Calculated properties

Task: estimate the r2SCAN result for platinum substituting for chromium in spinel CdCr2S4 (x_Pt = 12.5%) (remark: doubtful: the moment doesn't fit the electron count, so bands are partly filled on this k-mesh).
Answer: total spin magnetic moment of the cell 20.16 Bohr magnetons and highest spin moment of any atom 3.075 Bohr magnetons

Q: What does PBE give for the (010) surface of CoNiGe2 [Pmc21] (5.9 Å film)?
A: The nearest-neighbor distance averaged over all atoms is 2.310 Å, the film thickness (nucleus to nucleus) is 4.501 Å and the shortest interatomic contact is 2.292 Å.

Q: What does PBEsol give for a neutral Ni vacancy in PtPd3Ni2Si3 [Amm2] (36-atom cell)?
A: The density of states N(E) averaged over approximately E_F ± 0.4 eV is 0.246 states/eV per atom.

Task: estimate the HSE06 result for a sheet of SnGeS2.
Answer: valence band maximum below the vacuum level 5.2 eV

Q: What does PBE give for a sheet of Ti4S2Te5Se (remark: doubtful: the cell and its end members may not have kept one structure)?
A: The ΔE_mix vs. isostructural 2D Ti2SSe3 and 2D Ti2STe3 is -4.629 meV/atom.

Q: What does MS2 give for L12 AuCu3 [Pm-3m, cubic]?
A: The density of states N(E) averaged over approximately E_F ± 0.2 eV is 0.274 states/eV per atom.

Q: What does PBEsol give for the (001) surface of CrB-type BaPb [Cmcm] (7.2 Å film)?
A: The surface energy σ is 0.6 J m-2.

Task: estimate the PBEsol result for Sn2ZrGeSi4O16 [Fmmm, orthorhombic].
Answer: volumetric mass density 5.400 g/cm³, nearest-neighbor distance averaged over all atoms 1.857 Å, cell parameter a 5.840 Å, lattice parameter b 12.63 Å, c lattice constant 12.83 Å and mean bond length at the Ge site for 6-fold coordination 1.893 Å

Q: What does PBEsol give for the (11-20) surface of CuPt-ordered InGaAs2 (4.2 Å thick)?
A: The valence band maximum below the vacuum level is 5.2 eV.

Task: estimate the r2SCAN result for a neutral antimony-on-arsenic antisite (site 2 of 4) in Ga7PAs4Sb2 [Cm, monoclinic] (42-atom supercell, elemental reference states).
Answer: defect formation enthalpy ΔH_f 0.5 eV

Task: estimate the HSE06@PBE result for the (001) surface of ZrNF [P21/c, monoclinic] (7.9 Å thick).
Answer: valence band maximum below the vacuum level 3.6 eV

Task: estimate the r2SCAN result for ScInF6 [R-3].
Answer: atomic volume 15 Å³/atom